DFT results

GGA-PBEsol predicts that CaTiO3 (I4/m) has an average electron effective mass of 2.54 m₀.
r2SCAN+rVV10 gives potassium tantalum niobium oxide (K4Ta3NbO12) (Im-3m, #229) an average electron effective mass of 0.42 m₀.
rVV10 gives C30H12O4 (P-1) (remark: doubtful) an average electron effective mass of 3.01 m₀.
rVV10 gives C2H6Hg (P21/c) an average electron effective mass of 0.79 m₀.
rVV10 gives C4H6N4O3Se2 (P-1) (-2.4% biaxial strain in the (100) plane, other dimensions held) an average electron effective mass of 2.62 m₀.
vdW-DF2 gives ordered Si0.375Ge0.625O2 (P1, #1) an average electron effective mass of 0.45 m₀.
r2SCAN meta-GGA predicts that K2Mg2SbBi (P4mm, #99) has an average electron effective mass of 0.13 m₀.
vdW-DF predicts that paraelectric NbLiO3 (R-3c, #167) (remark: doubtful) has an average electron effective mass of 0.58 m₀.
GGA-PBEsol gives Ge7S5SeTe (R3m, #160) (remark: doubtful: it relaxed to a cell whose proportions differ from the given one's by over 8%) an average electron effective mass of 0.13 m₀.
r2SCAN meta-GGA gives nickel sodium manganese oxide (NiNa2Mn2O6) (R3, #146) an average electron effective mass of 3.91 m₀.
GGA-PBEsol gives zircon-type ScPO4 (I41/amd, #141) (remark: doubtful) an average electron effective mass of 2.41 m₀.
GGA-PBEsol predicts that strontium zirconium titanium oxide (Sr4Zr3TiO12) (P4/mmm, #123) (P = 2 GPa) has an average electron effective mass of 0.68 m₀.
PBEsol+D3(BJ) predicts that LaSH (P-6m2) has an average electron effective mass of 0.38 m₀.
WC gives AlGaSSe2 (Cm) (Cm order with 57% unlike pairs) an average electron effective mass of 0.22 m₀.
GGA-PBEsol gives barium bismuth oxide (BaBi2O6) (P-31m, #162) (P = 7.5 GPa) an average electron effective mass of 0.43 m₀.
GGA-PBEsol gives CsAs4N3O6 (P6/mmm, #191) (shear strain of +3.6% between the [1-100] and [11-20] directions) an average electron effective mass of 0.44 m₀.
rev-vdW-DF2 gives AsS3F (Pc, #7) (remark: doubtful: it relaxed to a cell whose proportions differ from the given one's by over 8%) an average electron effective mass of 0.40 m₀.
r2SCAN meta-GGA gives strontium bismuth titanium oxide (SrBi2TiO6) (R3, #146) (P = 12 GPa) (remark: doubtful) an average electron effective mass of 0.94 m₀.
HISS predicts that C14H24Si2 (C2/m, #12) (P = 2 GPa) (remark: doubtful) has an average electron effective mass of 1.67 m₀.
r2SCAN+SOC gives tetragonal PbTiO3 (P4mm) (+2.25% shear strain between [110] and [001]) (remark: doubtful) an average electron effective mass of 1.02 m₀.
rMS-RPBEl predicts that Al3InSTe5 (Cm, #8) (P = 4.5 GPa) (remark: doubtful) has an average electron effective mass of 0.24 m₀.
GGA-PBEsol gives beryllium mercury zinc telluride (Be2HgZn2Te5) (I-4m2, #119) an average electron effective mass of 0.11 m₀.
rVV10 predicts that C16H6Cl2N4 (P21/c) (at 4 GPa) has an average electron effective mass of 1.60 m₀.
r2SCAN+D3(BJ) predicts that C16H10HgN4O2 (P-1) (at 1 GPa) has an average electron effective mass of 0.84 m₀.
GGA-PBEsol gives yttrium scandium oxide (YScO4) (Cm, #8) (biaxial ε∥ = +1%, (001) plane) (remark: doubtful) an average electron effective mass of 4.30 m₀.
GGA-PBEsol predicts that KPN2 (Fd-3m, #227) has an average electron effective mass of 0.49 m₀.
optB88-vdW gives wolframite-type VInO4 (P2/c, #13) (biaxial ε∥ = +1%, (100) plane) an average electron effective mass of 2.30 m₀.
r2SCAN meta-GGA gives K2GeI4 (I4/mmm, #139) an average electron effective mass of 0.14 m₀.
r2SCAN meta-GGA predicts that barium chromium oxide (BaCrO4) (I41/a, #88) has an average electron effective mass of 3.62 m₀.
r2SCAN meta-GGA predicts that strontium hafnium selenide (Sr2HfSe4) (P21/m, #11) (using the Ba2HfSe4 cell parameters) has an average electron effective mass of 0.74 m₀.
HISS gives C13H10N4O5 (C2, #5) (+3% biaxial strain parallel to (010), zero out-of-plane strain) an average electron effective mass of 3.71 m₀.
r2SCAN meta-GGA predicts that NaKPH (P3m1, #156) (+3% strain applied along the [11-20] axis) has an average electron effective mass of 0.31 m₀.